Within HSE06, La2GaAlO6 [R-3] is found to have a theoretical bandgap energy of 5.76 eV.
SrNiO2 [Cmcm] was studied in HSE06, where its theoretical bandgap energy equals 3.12 eV.
monoclinic BiCr3Se6 [C2/m] was studied in HSE06, where its theoretical bandgap energy equals 0.78 eV.
Within HSE06, rhombohedral KPd2S3 [R-3m] is found to have a theoretical bandgap energy of 1.79 eV.
tetragonal BiSbOS2 [P4/nmm] was studied in r2SCAN+rVV10, where its theoretical bandgap energy equals 0.31 eV.
orthorhombic YbCu [Cmcm] was studied in r²SCAN, where its theoretical bandgap energy equals 0.00 eV.
Within HSE06, NaAs3O4Cl2 [P1] is found to have a theoretical bandgap energy of 3.71 eV.
Ba2CdI3Br3 [P31m] was studied in HSE06, where its theoretical bandgap energy equals 3.00 eV.
Within HSE06, NaLiF2 [P-4m2] is found to have a theoretical bandgap energy of 8.39 eV.
Within DD-r2SCANH with spin-orbit coupling, rhombohedral BiCdO3 [R3] is found to have a theoretical bandgap energy of 1.69 eV.
tetragonal K2SnCl2F4 [I4/mmm] was studied in HSE06, where its theoretical bandgap energy equals 6.11 eV.
triclinic tin(II) pyrophosphate was studied in HSE06, where its theoretical bandgap energy equals 4.45 eV.
Within HSE06, tetragonal RhTaO4 [P-42_1m] is found to have a theoretical bandgap energy of 3.02 eV.
Within r²SCAN, LuAc2AlO6 [Fm-3m] is found to have a theoretical bandgap energy of 3.82 eV.
Within HSE06, Ag2AlIO6 [Fm-3m] is found to have a theoretical bandgap energy of 1.38 eV.
Within r²SCAN, trigonal K2Ta2WO9 [P3] is found to have a theoretical bandgap energy of 2.64 eV.
tetragonal LuAuTe2 [P-42_1m] was studied in HSE06, where its theoretical bandgap energy equals 0.85 eV.
Ga3SbTe2 [P3m1] was studied in HSE06, where its theoretical bandgap energy equals 0.66 eV.
Within G0W0 with spin-orbit coupling, triclinic TlRe3Se4Cl2 [P-1] is found to have a theoretical bandgap energy of 2.27 eV.
orthorhombic calcium bromide was studied in HSE06, where its theoretical bandgap energy equals 5.93 eV.
Within r2SCAN+rVV10, cubic double perovskite strontium aluminum tantalate is found to have a theoretical bandgap energy of 4.18 eV.
monoclinic Ba5Hf3Sb2O15 [C2/m] was studied in HSE06, where its theoretical bandgap energy equals 3.30 eV.
trigonal Cd2ZnGe3O9 [P-3] was studied in an optimally tuned hybrid with spin-orbit coupling, where its theoretical bandgap energy equals 4.34 eV.
Within HSE06, cubic CsRbHfF6 [F-43m] is found to have a theoretical bandgap energy of 9.36 eV.